{"formula": "PtCo₃GeSi₃", "sg": "Pm, No. 6", "case": "+1.2% biaxial strain in the (001) plane", "xc": "PBEsol", "remark": "doubtful: it includes the strain energy of another functional's geometry", "strain energy [meV/atom]": 8.595}